DFT results

A surface Y atom (bonded to 5 O, and to Br of the adsorbate; 0.9 Å below the adsorbate-free surface's top heavy atom; one of 3 alike) beside reacted HBr (split into Br (on Y) and H (on O)) on bare bixbyite Y2O3(111) (coverage 0.52 per nm²) was studied in r2SCAN ΔSCF on r2SCAN+rVV10 geometries (remark: its lab check passed, but had no case like this; its calibration, in a metal, may not carry over; other products may be lower; less sure for a transition metal in a compound), where its core-level Y 3d5/2 binding energy (from the vacuum level of the adsorbate-free surface, calibrated to one measured line) equals 161.04 eV. A Y atom (in C10H10O3Y; bonded to 8 C, and to 2 O of the surface) of the adsorbed product of the step O-Y(C5H5)2* + O3 → O-Y(C5H5)(C5H5O3)* (earlier: YCp3 binds at O-H and loses Cp as CpH) on hydroxylated α-cristobalite SiO2(101) (single silanols, 4.9 OH/nm²) (coverage = 0.61/nm2) was studied in r2SCAN ΔSCF on r2SCAN+rVV10 geometries (remark: its lab check passed, but had no case like this; its calibration, in a metal, may not carry over; the product may have lower forms; less sure for a transition metal in a compound), where its core-level Y 3d5/2 binding energy (from the vacuum level of the adsorbate-free surface, calibrated to one measured line) equals 162.49 eV.